Calculated properties

Q: What does HSE06//r2SCAN+rVV10 give for a single Zn adatom on bare InP(110) (remark: the same calculation in r2SCAN+rVV10 missed its lab check on barriers; the adatom is metastable, as it's lower once it enters or rearranges the surface)?
A: The hopping diffusion barrier in the easiest direction is 0.520 eV and the hopping diffusion barrier in the second easiest direction is 0.675 eV.

Task: estimate the ωB97M-V//ωB97X-D3(BJ) result for the product complex of the gas-phase ligand exchange WOF4 + Al(N(CH3)2)3 → WO(N(CH3)2)F3 + Al(N(CH3)2)2F (singlet) (remark: not checked against measurements).
Answer: enthalpy at 298 K relative to the separated reactants -229.4 kJ/mol